DFT results

Q: What does r2SCAN meta-GGA give for Zr$_{4}$MoAl$_{3}$ (I4/mmm, no. 139)?
A: The D$_{calc}$ is 5.880 g/cc, the mean NN distance is 2.899 angstrom, the unit cell dimension a is 4.609 angstrom, the c lattice constant is 14.41 angstrom and the average nearest-neighbor distance at the 14-coordinate Zr site is 3.117 angstrom.

Q: What does HSE06 hybrid DFT give for Ba$_{4}$Sr$_{2}$Te$_{5}$S (Cm, no. 8)?
A: The D$_{calc}$ is 4.864 g/cc, the mean NN distance is 3.344 angstrom, the unit cell dimension a is 25.08 angstrom, the lattice constant b is 4.814 angstrom, the c lattice constant is 8.359 angstrom and the lattice parameter β (conventional cell) is 109.4 degrees.

Q: What does r2SCAN meta-GGA give for BaCuZnGa (R3m, no. 160)?
A: The D$_{calc}$ is 5.934 g/cc, the mean NN distance is 2.704 angstrom, the unit cell dimension a is 4.310 angstrom, the c lattice constant is 17.53 angstrom and the average nearest-neighbor distance at the 6-coordinate Ga site is 2.531 angstrom.

Task: estimate the r2SCAN meta-GGA result for Ca$_{2}$PtAu (P4/mmm, no. 123).
Answer: D$_{calc}$ 8.826 g/cc and mean NN distance 3.040 angstrom

Q: What does r2SCAN meta-GGA give for GeSi$_{3}$C$_{4}$ (P$\bar{4}$m2, no. 115)?
A: The D$_{calc}$ is 3.971 g/cc, the mean NN distance is 1.900 angstrom, the unit cell dimension a is 3.118 angstrom, the c lattice constant is 8.812 angstrom and the average nearest-neighbor distance at the 4-coordinate Ge site is 1.957 angstrom.

Task: estimate the r2SCAN meta-GGA result for Y2Ir2Cd (Immm).
Answer: D$_{calc}$ 10.48 g/cc, mean NN distance 2.730 angstrom, unit cell dimension a 4.395 angstrom, lattice constant b 5.918 angstrom, c lattice constant 8.216 angstrom and average nearest-neighbor distance at the 4-coordinate Cd site 2.786 angstrom

Task: estimate the DFT (PBEsol) result for CaTiGa (P4/nmm, no. 129).
Answer: D$_{calc}$ 3.899 g/cc, mean NN distance 2.797 angstrom, unit cell dimension a 4.379 angstrom, c lattice constant 7.003 angstrom and average nearest-neighbor distance at the 4-coordinate Ti site 2.631 angstrom

Task: estimate the r2SCAN meta-GGA result for NaAgCdS$_{2}$ (P3m1, no. 156).
Answer: D$_{calc}$ 4.690 g/cc, mean NN distance 2.631 angstrom, unit cell dimension a 4.230 angstrom, c lattice constant 7.025 angstrom and average nearest-neighbor distance at the 3-coordinate Ag site 2.493 angstrom

Task: estimate the r2SCAN meta-GGA result for Zr$_{2}$RuAl$_{3}$ (R$\bar{3}$m, no. 166).
Answer: D$_{calc}$ 5.906 g/cc, mean NN distance 2.749 angstrom, unit cell dimension a 5.276 angstrom, c lattice constant 12.75 angstrom and average nearest-neighbor distance at the 16-coordinate Zr site 3.114 angstrom

Task: estimate the r2SCAN meta-GGA result for Ga4BP5 (I-4).
Answer: D$_{calc}$ 4.055 g/cc, mean NN distance 2.174 angstrom, unit cell dimension a 8.307 angstrom, c lattice constant 5.277 angstrom and avg. 1NN shell distance (P site) 2.174 angstrom

Task: estimate the r²SCAN+D3(BJ) result for HfPt$_{2}$Se$_{6}$ (R$\bar{3}$, no. 148).
Answer: D$_{calc}$ 8.282 g/cc, mean NN distance 2.541 angstrom, unit cell dimension a 6.319 angstrom, c lattice constant 18.14 angstrom and average nearest-neighbor distance at the 3-coordinate Se site 2.574 angstrom

Task: estimate the HSE06 hybrid DFT result for KCuCl$_{2}$ (I$\bar{4}$2d, no. 122).
Answer: D$_{calc}$ 2.821 g/cc, mean NN distance 2.554 angstrom, unit cell dimension a 7.099 angstrom, c lattice constant 8.108 angstrom and average nearest-neighbor distance at the 2-coordinate Cl site 2.364 angstrom